Compound & Symmetry & Method & Remark & Result \\
\hline
intermetallic Pd4GaBi & Pmna, no. 53 & r2SCAN & - & bismuth 6s occupation number per atom 1.8; normalized first moment of the occupied Bi 6s projected density of states about EF -11.07 eV; bismuth 6p occupation number per atom 3.1; normalized first moment of the occupied Bi 6p projected density of states about EF -3.77 eV \\
AmFeSrKO6 & F-43m, no. 216 & r2SCAN+U & - & abs(CQ) for Sr 4.29 MHz; highest NQR transition frequency for Sr 0.715 MHz; main component Vzz of the EFG tensor at Fe -5.14 ×10²¹ V/m²; quadrupole asymmetry parameter for iron 0.00; main component Vzz of the EFG tensor at O 7.54 ×10²¹ V/m²; quadrupole asymmetry parameter for oxygen 0.62 \\
V2CSb & R-3m & r2SCAN & With all its spins parallel, the crystal lies 23 meV per spin above this order in r2SCAN, which is far less than in the model. So its spins don't follow the model, and none of these values can be relied on & Neel temperature 423 K; magnetic transition temperature (MFA) 527 K; TCW -333 K; bandwidth of spin-wave excitations 363 meV; maximum magnon velocity 110 km/s \\
La2Ni4Ga3 & Cmce & r2SCAN & - & imaginary dielectric function ε2 (interband only) at 3 eV 14; imaginary dielectric function ε2 (interband only) at 5 eV 8.7 \\
yttrium bismuth palladium selenide (YBiPdSe3) & Cmcm, no. 63 & r2SCAN+rVV10 & - & intraband plasma frequency 0.58 eV; square root of the mean-square Fermi velocity 2.77 ×10⁵ m/s; figure of merit ρ0λ 432 ×10⁻¹⁶ Ω m²; ωp,min 0.42 eV; Drude plasma energy (maximum over directions) 0.67 eV; ρλ product along the best axis 316 ×10⁻¹⁶ Ω m² \\
intermetallic TiAu4Al & Cmmm, no. 65 & r2SCAN & - & 44 component of the elastic stiffness tensor in Voigt notation 45.1 GPa; 55 component of the elastic stiffness tensor in Voigt notation 16.2 GPa; 66 component of the elastic stiffness tensor in Voigt notation 66.2 GPa \\
LiIn2VCl5 & Cmc21 & r2SCAN+U+rVV10 & - & conduction-band effective mass 0.57 m0 \\
CuAsSe & P-3m1, no. 164 & r2SCAN & - & Cu–As nearest-neighbor distance 2.35 angstrom; Cu–Se nearest-neighbor distance 2.36 angstrom \\
BaErAgTe3 & Cmcm & r2SCAN+rVV10 & 4f levels left out & distance to the convex hull 0.0 meV per atom; volumetric mass density 6.97 g cm⁻³; spin-orbit-corrected formation energy per atom -1.459 eV/atom \\
rubidium barium plutonium oxide (Rb2BaPu3O12) & P-1, no. 2 & r2SCAN+U & - & net μ_spin (SOC) 1.88 μB per formula unit \\
La4Rh2Pd & I-42d & r2SCAN & - & average interband ε₂ between 800 and 2500 nm 42 \\
double perovskite ReBa2LiO6 & - & r2SCAN & - & avg. Bader charge (Li) 0.92 e; avg. Bader charge (Ba) 1.62 e; avg. Bader charge (Re) 3.06 e; avg. Bader charge (O) -1.20 e \\
Ti7Ni6 & R-3m & r2SCAN & - & E_f -0.35 eV/atom \\
intermetallic Pd8AgGa2 & C2/m, no. 12 & r2SCAN & - & average interband ε₂ between 800 and 2500 nm 39 \\
Cu2Fe3SbP6O24 & P1, no. 1 & r2SCAN+U & - & distance to the convex hull 40 meV per atom; volumetric mass density 3.75 g cm⁻³; spin-orbit-corrected formation energy per atom -2.043 eV/atom \\
iron germanide (Fe2Ge3) & P-4c2, no. 116 & r2SCAN shifted to the HSE06 gap & - & refractive index extrapolated to infinite wavelength 6.06; electronic part of the relative permittivity (εel) 36.7; optical constant n at 589 nm 4.65; Δn(λ → ∞) 0.019; birefringence at 589 nm 0.674; energy at which direct absorption first reaches 1 per micrometre 0.46 eV \\
Ag4ZnAl2 & R-3m & r2SCAN & - & absorption cross section per unit volume of a small sphere in water from 400 to 700 nm 21 μm²/μm³; absorption cross section per unit volume of a small sphere in water from 700 to 1350 nm 1.7 μm²/μm³ \\
intermetallic LaNi6Zn6 & Immm, no. 71 & r2SCAN & - & modulus of rigidity (G) 48.3 GPa; Young's modulus 129 GPa; Poisson's ratio (μ) 0.34; volumetric mass density 8.32 g cm⁻³; inverse volume compressibility 132 GPa; A^U 1.1 \\
Ag2S2O7 & C2/m, no. 12 & r2SCAN & - & conduction-band effective mass 0.47 m0 \\
Ce4N2Te2S & C2/m, no. 12 & r2SCAN & - & intraband plasma frequency 0.82 eV; square root of the mean-square Fermi velocity 0.85 ×10⁵ m/s; figure of merit ρ0λ 99.9 ×10⁻¹⁶ Ω m²; ωp,min 0.35 eV; Drude plasma energy (maximum over directions) 1.17 eV; ρλ product along the best axis 64.8 ×10⁻¹⁶ Ω m² \\
fluoro-tremolite Mg5Ca2Si8O22F2 & - & r2SCAN + SOC & - & valence-band spin splitting 0.00 meV; valence-band linear Rashba/Dresselhaus spin-splitting coefficient 0.00 eV Å; energy separation of the spin-split conduction bands 0.00 meV; conduction-band spin-splitting coefficient α 0.00 eV Å \\
KNaFeBr4 & P21 & r2SCAN+U+rVV10 & - & E_f -1.40 eV/atom \\
scandium zirconium gallium nitride (Sc2ZrGaN) & P4/mmm, no. 123 & r2SCAN & - & average interband ε₂ between 800 and 2500 nm 8.8 \\
intermetallic Sr2PdZn6 & P-3m1, no. 164 & r2SCAN & - & density of states at the Fermi level 0.42 per eV per atom \\